Simulation summary

With r²SCAN + Landauer transport, we obtain for Mg at the Σ3 (112)[1-10] symmetric tilt grain boundary in fcc Ir (substituting for Ir, 1.38 solute atoms per nm²) (remark: this method missed its lab check on pure metals' clean boundaries; may not be converged) a solute contribution to the specific grain boundary resistance of 0.112 fΩ m², a RA of 0.687 fΩ m², an electron reflection coefficient R (mean) of 57.8 % and a G/A (Landauer) of 0.8415 ×10¹⁵ S/m².